Computed values

Calculations on a Ge_Si-B_Si pair in beta-Si3N4 (charge -1, atom: Ge with 4 N at 1.81 to 1.86 Å, part of the defect) with r2SCAN ΔSCF (remark: such values missed their lab check) yield a Ge 2p core-level binding energy shift relative to substitutional Ge on the Si site in charge state 0 of -0.64 eV, an initial-state term of ΔEB(Ge 2p) (reference: Ge on the Si site, defect charge 0) of -0.62 eV and a core-hole screening contribution to the Ge 2p binding-energy shift with respect to substitutional Ge_Si with charge 0 of -0.02 eV. Calculations on the gas-phase dissociative electron attachment e⁻ + InBr3(py) → InBr3⁻ + pyridine (py: pyridine) with ωB97M-V//ωB97X-D3(BJ) (remark: not checked against measurements) yield a thermochemical threshold at 0 K of -1.10 eV. Calculations on the etch step (*O)SiF3 + H2(g) → *OH + SiHF3(g) (H2 breaking the last Si-O back bond; once the site has reacted with 2 HF) on α-cristobalite SiO2(101) at a single-silanol coverage of 4.9 groups/nm² (1.63 nm² cell) with HSE06-D3(BJ)//r2SCAN+rVV10 with a CCSD(T) cluster correction (remark: r2SCAN+rVV10 missed its lab check on barriers) yield an Ea (from the adsorbed state) of 2.59 eV, an E(TS) − E(separated reactants) of 2.51 eV, a reverse barrier from the adsorbed products of 1.51 eV and a max(E_later − E_earlier) over all pairs of states on the reaction pathway, desorption included of 2.59 eV. Calculations on the Al impurity in a Σ5(001) twist boundary of FCC Rh (substituting for Rh, 2.77 solute atoms per nm²) with r2SCAN + Landauer transport (remark: this method missed its lab check on pure metals' clean boundaries; may not be converged) yield a solute-induced increase in specific grain boundary resistance of 0.111 fΩ m², a specific resistance of 0.509 fΩ m², an electron reflection coefficient R (mean) of 54.8 % and a Landauer G/A of 1.076 ×10¹⁵ S/m².